Simulation summary

monoclinic Ge₃C [#10], Cᵢ× defect, 32-atom supercell | DFT-r2SCAN | average DOS within approximately ±0.4 eV of the Fermi level 0.203 states/eV per atom